gaseous [BiF3]2
functional: PBE0-D3(BJ)
molecular dipole: 2.77 D
energy of the highest-lying occupied molecular orbital: -9.93 eV
calculated energy difference between the LUMO and the HOMO: 7.46 eV
zero-point correction: 29.8 kJ mol⁻¹
standard molar entropy S°_m(298 K): 477 J/(mol K)
harmonic wavenumber of the strongest infrared band: 542 cm⁻¹

F at the asymmetric Σ75 52.2° GB with planes (3 -4 0)/(2 -11 10) in face-centred cubic Cu, lowest arrangement found, 4.17 solute atoms per nm²
functional: PBEsol + Landauer transport
remark: the same calculation in r2SCAN missed its lab check on pure metals' clean boundaries; the solute changed the boundary's structure
excess specific resistance relative to the clean boundary: 0.321 fΩ m²
resistance-area product: 0.516 fΩ m²
average reflection probability R: 37.6 %
conductance per area from the Landauer formula: 0.7293 ×10¹⁵ S/m²